Simulation summary

Formula & Case & Functional & Remark & Result \\
\hline
amorphous In-Ga oxide (In:Ga = 1:5) & O atom (bonded to 1 In and 2 Ga; 2.95 Å from the defect) (the lower in shift of 2 such) at an O vacancy holding two H (charge 0; as two H on metals; the missing O was bonded to 3 Ga; nearest metals Ga at 2.0 Å, Ga at 2.0 Å, Ga at 2.5 Å, Ga at 3.2 Å and Ga at 3.6 Å) & r²SCAN & not checked against measurements; a learned potential made the glass; with the core hole its sign may differ & initial-state O 1s binding-energy shift (relative to its element's mean in the defect-free film) -0.43 eV; initial-state O 1s binding-energy shift (relative to the same atom without the defect) -0.18 eV \\
InGaZnO$_{4}$ (amorphous, low density, 5.24 g/cm³) & O atom (bonded to 1 In, 1 Ga and 1 Zn; 3.97 Å from the defect) at an O vacancy holding one H (charge -1; as H on metal; the missing O was bonded to 2 Ga and 1 Zn; nearest metals Ga at 2.0 Å, Ga at 2.2 Å, In at 2.6 Å, Zn at 2.6 Å and Ga at 3.3 Å) & r²SCAN & not checked against measurements; a learned potential made the glass; it may ionize in a larger cell; metals trap two of the electrons, and in HSE06 such forms are almost never as stable as charge +1; without the cell's charged background, about 0.2 eV higher per unit of positive charge; with the core hole its sign may differ & initial-state O 1s binding-energy shift (relative to its element's mean in the defect-free film) -0.11 eV; initial-state O 1s binding-energy shift (relative to the same atom without the defect) -0.09 eV \\
amorphous In-Ga-O with In:Ga = 1:2 & O atom (bonded to 1 In and 2 Ga; 2.93 Å from the defect) at interstitial H (charge -1; as H on metal; nearest metals In at 1.8 Å, Ga at 1.9 Å, Ga at 3.2 Å, In at 3.3 Å and Ga at 3.7 Å) & r²SCAN & not checked against measurements; a learned potential made the glass; usually not the lowest form at this charge; without the cell's charged background, about 0.2 eV higher per unit of positive charge; with the core hole its sign may differ & initial-state O 1s binding-energy shift (relative to its element's mean in the defect-free film) -0.29 eV; initial-state O 1s binding-energy shift (relative to the same atom without the defect) 0.10 eV \\
amorphous Ga-Zn-O with Ga:Zn = 1:5 & O atom (bonded to 3 Zn; 3.74 Å from the defect) at an O vacancy (charge +2; the missing O was bonded to 4 Zn; nearest metals Zn at 2.3 Å, Zn at 2.7 Å, Zn at 2.8 Å, Zn at 3.4 Å and Zn at 3.7 Å) & r²SCAN & not checked against measurements; a learned potential made the glass; without the cell's charged background, about 0.2 eV higher per unit of positive charge; with the core hole its sign may differ & initial-state O 1s binding-energy shift (relative to its element's mean in the defect-free film) -0.58 eV; initial-state O 1s binding-energy shift (relative to the same atom without the defect) 0.36 eV \\
a-InGaZnO (In:Ga:Zn = 1:3:2) & O atom (bonded to 1 In and 2 Ga; 2.12 Å from the defect) at interstitial H (charge +1; as a hydroxyl; nearest metals Zn at 2.4 Å, In at 2.5 Å, In at 2.8 Å, Ga at 2.9 Å and Zn at 2.9 Å) & r²SCAN & not checked against measurements; a learned potential made the glass; without the cell's charged background, about 0.2 eV higher per unit of positive charge; with the core hole its sign may differ & initial-state O 1s binding-energy shift (relative to its element's mean in the defect-free film) -0.12 eV; initial-state O 1s binding-energy shift (relative to the same atom without the defect) 0.04 eV \\
amorphous In-Zn-O with In:Zn = 1:1 & O atom (of a hydroxyl; neighbours In at 2.14 Å (which has 6 O), In at 2.19 Å (6 O), In at 2.39 Å (6 O); H at 0.989 Å; 0.99 Å from the defect) at an O vacancy holding two H (charge +2; as one H on metal and a hydroxyl; the missing O was bonded to 4 In; nearest metals In at 2.0 Å, In at 2.1 Å, In at 2.4 Å, In at 2.6 Å and In at 3.5 Å) & r²SCAN & not checked against measurements; a learned potential made the glass; without the cell's charged background, about 0.2 eV higher per unit of positive charge; with the core hole its sign may differ & initial-state O 1s binding-energy shift (relative to its element's mean in the defect-free film) 0.63 eV; initial-state O 1s binding-energy shift (relative to the same atom without the defect) 0.88 eV \\
a-InGaZnO (In:Ga:Zn = 5:1:6) & O atom (bonded to 2 In and 2 Zn; 2.84 Å from the defect) at an O vacancy (charge +2; the missing O was bonded to 2 In and 1 Ga; nearest metals In at 2.2 Å, Ga at 2.5 Å, Zn at 3.2 Å, Zn at 3.3 Å and In at 3.3 Å) & r²SCAN & not checked against measurements; a learned potential made the glass; includes a lasting rearrangement of the glass; without the cell's charged background, about 0.2 eV higher per unit of positive charge; with the core hole its sign may differ & initial-state O 1s binding-energy shift (relative to its element's mean in the defect-free film) 0.30 eV; initial-state O 1s binding-energy shift (relative to the same atom without the defect) 0.10 eV \\
amorphous In-Ga-Zn oxide (In:Ga:Zn = 1:3:6) & O atom (bonded to 3 Zn; 3.76 Å from the defect) at interstitial H (charge -1; as H on metal; nearest metals Ga at 1.6 Å, Zn at 2.1 Å, In at 2.7 Å, Zn at 3.2 Å and Ga at 3.3 Å) & r²SCAN & not checked against measurements; a learned potential made the glass; usually not the lowest form at this charge; includes a lasting rearrangement of the glass; without the cell's charged background, about 0.2 eV higher per unit of positive charge; with the core hole its sign may differ & initial-state O 1s binding-energy shift (relative to its element's mean in the defect-free film) -0.36 eV; initial-state O 1s binding-energy shift (relative to the same atom without the defect) -0.04 eV \\
a-InGaZnO (In:Ga:Zn = 5:1:3) & O atom (bonded to 2 In and 2 Zn; 2.77 Å from the defect) at an O vacancy holding one H (charge -1; as H on metal; the missing O was bonded to 3 In and 1 Zn; nearest metals In at 1.7 Å, Zn at 2.1 Å, In at 2.5 Å, In at 2.6 Å and In at 3.4 Å) & r²SCAN & not checked against measurements; a learned potential made the glass; it may ionize in a larger cell; metals trap two of the electrons, and in HSE06 such forms are almost never as stable as charge +1; without the cell's charged background, about 0.2 eV higher per unit of positive charge; with the core hole its sign may differ & initial-state O 1s binding-energy shift (relative to its element's mean in the defect-free film) 0.24 eV; initial-state O 1s binding-energy shift (relative to the same atom without the defect) -0.01 eV \\
amorphous In-Ga-Zn oxide (In:Ga:Zn = 3:1:2) & O atom (bonded to 4 In; 2.98 Å from the defect) at interstitial H (charge -1; as a hydroxyl; nearest metals In at 2.3 Å, In at 2.4 Å, In at 2.4 Å, In at 2.8 Å and In at 2.9 Å) & r²SCAN & not checked against measurements; a learned potential made the glass; it may ionize in a larger cell; metals trap two of the electrons, and in HSE06 such forms are almost never as stable as charge +1; without the cell's charged background, about 0.2 eV higher per unit of positive charge; with the core hole its sign may differ & initial-state O 1s binding-energy shift (relative to its element's mean in the defect-free film) -0.11 eV; initial-state O 1s binding-energy shift (relative to the same atom without the defect) 0.15 eV \\
a-InGaZnO (In:Ga:Zn = 3:2:1) & O atom (bonded to 2 In, 1 Ga and 1 Zn; 3.24 Å from the defect) at an O vacancy holding one H (charge -1; as H on metal; the missing O was bonded to 3 In and 1 Ga; nearest metals Ga at 2.0 Å, In at 2.3 Å, In at 2.3 Å, In at 2.8 Å and Zn at 3.5 Å) & r²SCAN & not checked against measurements; a learned potential made the glass; it may ionize in a larger cell; metals trap two of the electrons, and in HSE06 such forms are almost never as stable as charge +1; includes a lasting rearrangement of the glass; without the cell's charged background, about 0.2 eV higher per unit of positive charge; with the core hole its sign may differ & initial-state O 1s binding-energy shift (relative to its element's mean in the defect-free film) 0.00 eV; initial-state O 1s binding-energy shift (relative to the same atom without the defect) -0.16 eV \\
a-InGaZnO (In:Ga:Zn = 2:1:2) & O atom (bonded to 2 In, 1 Ga and 1 Zn; 3.57 Å from the defect) at an O vacancy (charge +2; the missing O was bonded to 2 In and 2 Zn; nearest metals Zn at 1.8 Å, In at 2.3 Å, Zn at 2.9 Å, In at 2.9 Å and Zn at 3.2 Å) & r²SCAN & not checked against measurements; a learned potential made the glass; without the cell's charged background, about 0.2 eV higher per unit of positive charge; with the core hole its sign may differ & initial-state O 1s binding-energy shift (relative to its element's mean in the defect-free film) 0.30 eV; initial-state O 1s binding-energy shift (relative to the same atom without the defect) -0.11 eV \\
Ga$_{2}$O$_{3}$ in the amorphous phase & O atom (bonded to 3 Ga; 2.75 Å from the defect) at an O vacancy holding two H (charge 0; as two H on metals; the missing O was bonded to 3 Ga; nearest metals Ga at 1.8 Å, Ga at 1.8 Å, Ga at 2.5 Å, Ga at 3.1 Å and Ga at 3.5 Å) & r²SCAN & not checked against measurements; a learned potential made the glass; with the core hole its sign may differ & initial-state O 1s binding-energy shift (relative to its element's mean in the defect-free film) 0.49 eV; initial-state O 1s binding-energy shift (relative to the same atom without the defect) 0.29 eV \\
a-InGaZnO (In:Ga:Zn = 1:1:4) & O atom (bonded to 4 Zn; 3.36 Å from the defect) at an O vacancy holding two H (charge 0; as two H on metals; the missing O was bonded to 4 Zn; nearest metals Zn at 1.9 Å, Zn at 2.0 Å, Zn at 2.1 Å, Zn at 2.1 Å and Zn at 3.7 Å) & r²SCAN & not checked against measurements; a learned potential made the glass; includes a lasting rearrangement of the glass; with the core hole its sign may differ & initial-state O 1s binding-energy shift (relative to its element's mean in the defect-free film) 0.06 eV; initial-state O 1s binding-energy shift (relative to the same atom without the defect) 0.14 eV \\
a-InGaZnO (In:Ga:Zn = 1:1:2) & O atom (bonded to 1 Ga and 2 Zn; 3.44 Å from the defect) at an O vacancy holding one H (charge -1; as H on metal; the missing O was bonded to 2 Ga and 1 Zn; nearest metals In at 1.8 Å, Zn at 2.1 Å, Ga at 2.7 Å, In at 3.0 Å and Ga at 3.1 Å) & r²SCAN & not checked against measurements; a learned potential made the glass; it may ionize in a larger cell; metals trap two of the electrons, and in HSE06 such forms are almost never as stable as charge +1; without the cell's charged background, about 0.2 eV higher per unit of positive charge; with the core hole its sign may differ & initial-state O 1s binding-energy shift (relative to its element's mean in the defect-free film) -0.14 eV; initial-state O 1s binding-energy shift (relative to the same atom without the defect) -0.11 eV \\
amorphous In-Ga-Zn oxide (In:Ga:Zn = 2:2:1) & O atom (bonded to 2 In and 2 Zn; 3.08 Å from the defect) at interstitial H (charge -1; as a hydroxyl; nearest metals Zn at 2.5 Å, In at 2.7 Å, In at 2.8 Å, Ga at 2.9 Å and Zn at 2.9 Å) & r²SCAN & not checked against measurements; a learned potential made the glass; it may ionize in a larger cell; metals trap two of the electrons, and in HSE06 such forms are almost never as stable as charge +1; includes a lasting rearrangement of the glass; without the cell's charged background, about 0.2 eV higher per unit of positive charge; with the core hole its sign may differ & initial-state O 1s binding-energy shift (relative to its element's mean in the defect-free film) 0.24 eV; initial-state O 1s binding-energy shift (relative to the same atom without the defect) 0.12 eV \\
amorphous In-Ga oxide (In:Ga = 1:1) & O atom (bonded to 2 In and 1 Ga; 3.80 Å from the defect) at an O vacancy holding two H (charge +2; as one H on metal and a hydroxyl; the missing O was bonded to 1 In and 2 Ga; nearest metals Ga at 1.8 Å, Ga at 1.9 Å, In at 2.4 Å, Ga at 3.4 Å and In at 3.8 Å) & r²SCAN & not checked against measurements; a learned potential made the glass; without the cell's charged background, about 0.2 eV higher per unit of positive charge; with the core hole its sign may differ & initial-state O 1s binding-energy shift (relative to its element's mean in the defect-free film) 0.31 eV; initial-state O 1s binding-energy shift (relative to the same atom without the defect) 0.17 eV \\
a-InGaZnO (In:Ga:Zn = 4:2:3) & O atom (bonded to 2 In and 2 Zn; 3.19 Å from the defect) at an O vacancy (charge +2; the missing O was bonded to 2 In and 1 Ga; nearest metals In at 2.3 Å, In at 2.3 Å, Ga at 2.4 Å, Zn at 2.6 Å and Zn at 3.4 Å) & r²SCAN & not checked against measurements; a learned potential made the glass; without the cell's charged background, about 0.2 eV higher per unit of positive charge; with the core hole its sign may differ & initial-state O 1s binding-energy shift (relative to its element's mean in the defect-free film) -0.13 eV; initial-state O 1s binding-energy shift (relative to the same atom without the defect) 0.21 eV \\
amorphous In-Ga-Zn oxide (In:Ga:Zn = 2:1:1) & O atom (bonded to 1 In and 2 Zn; 3.80 Å from the defect) at interstitial H (charge -1; as a hydroxyl; nearest metals In at 2.7 Å, In at 2.8 Å, In at 2.9 Å, Ga at 2.9 Å and Ga at 2.9 Å) & r²SCAN & not checked against measurements; a learned potential made the glass; metals trap two of the electrons, and in HSE06 such forms are almost never as stable as charge +1; includes a lasting rearrangement of the glass; without the cell's charged background, about 0.2 eV higher per unit of positive charge; with the core hole its sign may differ & initial-state O 1s binding-energy shift (relative to its element's mean in the defect-free film) -0.11 eV; initial-state O 1s binding-energy shift (relative to the same atom without the defect) 0.40 eV \\
a-InGaZnO (In:Ga:Zn = 1:2:1) & O atom (bonded to 2 Ga and 1 Zn; 2.70 Å from the defect) at an O vacancy (charge +2; the missing O was bonded to 1 In and 2 Ga; nearest metals In at 1.8 Å, Ga at 2.1 Å, Ga at 2.9 Å, Zn at 3.2 Å and Ga at 3.3 Å) & r²SCAN & not checked against measurements; a learned potential made the glass; without the cell's charged background, about 0.2 eV higher per unit of positive charge; with the core hole its sign may differ & initial-state O 1s binding-energy shift (relative to its element's mean in the defect-free film) 0.59 eV; initial-state O 1s binding-energy shift (relative to the same atom without the defect) 0.47 eV \\
a-InGaZnO (In:Ga:Zn = 10:1:1) & O atom (bonded to 4 In; 3.12 Å from the defect) at an O vacancy holding two H (charge +2; as one H on metal and a hydroxyl; the missing O was bonded to 4 In; nearest metals In at 2.1 Å, In at 2.2 Å, In at 2.3 Å, In at 2.3 Å and In at 3.4 Å) & r²SCAN & not checked against measurements; a learned potential made the glass; without the cell's charged background, about 0.2 eV higher per unit of positive charge; with the core hole its sign may differ & initial-state O 1s binding-energy shift (relative to its element's mean in the defect-free film) 0.55 eV; initial-state O 1s binding-energy shift (relative to the same atom without the defect) 0.16 eV \\
amorphous In-Ga-O with In:Ga = 2:1 & O atom (of a hydroxyl; neighbours Ga at 1.95 Å (which has 5 O), Ga at 2.03 Å (6 O), In at 2.32 Å (5 O); H at 0.994 Å; 0.99 Å from the defect) at interstitial H (charge +1; as a hydroxyl; nearest metals Ga at 2.5 Å, Ga at 2.6 Å, Ga at 2.6 Å, In at 2.8 Å and In at 2.9 Å) & r²SCAN & not checked against measurements; a learned potential made the glass; without the cell's charged background, about 0.2 eV higher per unit of positive charge; with the core hole its sign may differ & initial-state O 1s binding-energy shift (relative to its element's mean in the defect-free film) 1.36 eV; initial-state O 1s binding-energy shift (relative to the same atom without the defect) 1.19 eV \\
a-InGaZnO (In:Ga:Zn = 3:1:1) & O atom (bonded to 4 In; 3.11 Å from the defect) at an O vacancy holding one H (charge +1; as H on metal; the missing O was bonded to 1 In and 3 Zn; nearest metals In at 2.0 Å, Zn at 2.1 Å, Zn at 2.2 Å, Zn at 2.7 Å and Zn at 3.2 Å) & r²SCAN & not checked against measurements; a learned potential made the glass; without the cell's charged background, about 0.2 eV higher per unit of positive charge; with the core hole its sign may differ & initial-state O 1s binding-energy shift (relative to its element's mean in the defect-free film) 0.18 eV; initial-state O 1s binding-energy shift (relative to the same atom without the defect) 0.01 eV \\
amorphous Ga-Zn-O with Ga:Zn = 2:1 & O atom (neighbours Ga at 1.89 Å (which has 4 O), Ga at 1.91 Å (4 O), Zn at 2.11 Å (4 O), Zn at 2.20 Å (4 O)), defect-free, quenched sample 2 & r²SCAN & not checked against measurements; a learned potential made the glass & initial-state O 1s binding-energy shift (relative to its element's mean in the defect-free film) 0.70 eV \\
amorphous In-Zn oxide (In:Zn = 2:1) & O atom (bonded to 4 In; 3.07 Å from the defect) at an O vacancy holding two H (charge 0; as two H on metals; the missing O was bonded to 4 In; nearest metals In at 2.1 Å, In at 2.2 Å, In at 2.7 Å, In at 3.0 Å and In at 3.5 Å) & r²SCAN & not checked against measurements; a learned potential made the glass; the structure isn't a minimum in HSE06; with the core hole its sign may differ & initial-state O 1s binding-energy shift (relative to its element's mean in the defect-free film) 0.06 eV; initial-state O 1s binding-energy shift (relative to the same atom without the defect) -0.01 eV \\